WC predicts that ordered In0.5Al0.5N [P3m1] has a computed direct band gap of 0.834 eV. Measurements on In0.5Al0.5N (alloy, wurtzite, P63mc) find an optical gap of 2.56 eV (film, sputtered on sapphire, degenerate n-type 10^20-10^21 cm-3, Burstein-Moss shifted).